Computed values

Calculations on MnTaO5 (space group Pnma, #62) with HSE yield a maximum magnitude of the atomic-sphere moment μ(Mn) of 1.45 Bohr magnetons.
Calculations on NiP2O6 (space group C2/c) with HSE yield a maximum magnitude of the atomic-sphere moment μ(Ni) of 1.76 Bohr magnetons.
Calculations on Na2CdIrCl8 (space group P2/m) with HSE yield a maximum magnitude of the atomic-sphere moment μ(Ir) of 0.57 Bohr magnetons.
Calculations on Ba2Ir3O8 (space group C2/m, #12) with HSE yield a maximum magnitude of the atomic-sphere moment μ(Ir) of 0.43 Bohr magnetons and a maximum magnitude of the atomic-sphere moment μ(O) of 0.14 Bohr magnetons.
Calculations on NiFeBr6 (space group C2/m) with HSE yield a maximum magnitude of the atomic-sphere moment μ(Fe) of 4.02 Bohr magnetons, a maximum magnitude of the atomic-sphere moment μ(Ni) of 1.42 Bohr magnetons and a maximum magnitude of the atomic-sphere moment μ(Br) of 0.20 Bohr magnetons.
Calculations on Rb3NaCo2Br8 (space group P-3m1, #164) with HSE yield a maximum magnitude of the atomic-sphere moment μ(Co) of 2.59 Bohr magnetons.
With HSE, we obtain for (CH3NH3)2NaRuBr6 (space group C2/m, #12) a maximum magnitude of the atomic-sphere moment μ(Ru) of 0.82 Bohr magnetons.
With HSE, we obtain for NaCeCl4 (space group P-1) a maximum magnitude of the atomic-sphere moment μ(Ce) of 0.97 Bohr magnetons.
Calculations on NaMg(SO4)2 (space group P-3m1, #164) with HSE yield a maximum magnitude of the atomic-sphere moment μ(O) of 0.19 Bohr magnetons.
Calculations on Mn2Sb3O5I3 (space group P-1, #2) with HSE yield a maximum magnitude of the atomic-sphere moment μ(Mn) of 4.21 Bohr magnetons.
Calculations on Mn2Am2O7 (space group Fd-3m, #227) with HSE yield a maximum magnitude of the atomic-sphere moment μ(Am) of 5.19 Bohr magnetons and a maximum magnitude of the atomic-sphere moment μ(Mn) of 2.96 Bohr magnetons.
Calculations on BaCu3O4 (space group Cmmm, #65) with HSE yield a maximum magnitude of the atomic-sphere moment μ(Cu) of 0.69 Bohr magnetons.
With HSE, we obtain for NiIrSbO6 (space group P4_2nm, #102) a maximum magnitude of the atomic-sphere moment μ(Ni) of 1.69 Bohr magnetons, a maximum magnitude of the atomic-sphere moment μ(Ir) of 0.86 Bohr magnetons and a maximum magnitude of the atomic-sphere moment μ(O) of 0.14 Bohr magnetons.
With HSE, we obtain for K2InMoF6 (space group Pmmn, #59) a maximum magnitude of the atomic-sphere moment μ(Mo) of 1.68 Bohr magnetons.
With HSE, we obtain for MnCrCl6 (space group C2, #5) a maximum magnitude of the atomic-sphere moment μ(Mn) of 3.74 Bohr magnetons and a maximum magnitude of the atomic-sphere moment μ(Cr) of 2.72 Bohr magnetons.
With HSE, we obtain for KTlCuBr6 (space group P1) a maximum magnitude of the atomic-sphere moment μ(Cu) of 0.58 Bohr magnetons.
With HSE, we obtain for RaCuFeF7 (space group C2, #5) a maximum magnitude of the atomic-sphere moment μ(Fe) of 4.06 Bohr magnetons, a maximum magnitude of the atomic-sphere moment μ(Cu) of 0.81 Bohr magnetons and a maximum magnitude of the atomic-sphere moment μ(F) of 0.12 Bohr magnetons.
With HSE, we obtain for LaYScTe3 (space group P2_1/m, #11) a maximum magnitude of the atomic-sphere moment μ(Sc) of 0.58 Bohr magnetons and a maximum magnitude of the atomic-sphere moment μ(Y) of 0.18 Bohr magnetons.
With HSE, we obtain for Sr3AlTi2O9 (space group P-3m1) a maximum magnitude of the atomic-sphere moment μ(O) of 0.13 Bohr magnetons.
Calculations on PbSc3(BO3)4 (space group R32, #155) with HSE yield a maximum magnitude of the atomic-sphere moment μ(Pb) of 0.17 Bohr magnetons.
Calculations on SrCuF4 (space group I4_1/a, #88) with HSE yield a maximum magnitude of the atomic-sphere moment μ(Cu) of 0.82 Bohr magnetons.
Calculations on Fe3O4F2 (space group C2/m, #12) with HSE yield a maximum magnitude of the atomic-sphere moment μ(Fe) of 4.00 Bohr magnetons and a maximum magnitude of the atomic-sphere moment μ(O) of 0.14 Bohr magnetons.
With HSE, we obtain for TlHgMnCl5 (space group C2/c) a maximum magnitude of the atomic-sphere moment μ(Mn) of 4.33 Bohr magnetons.
With HSE, we obtain for FrCuScF6 (space group Imma, #74) a maximum magnitude of the atomic-sphere moment μ(Cu) of 0.83 Bohr magnetons.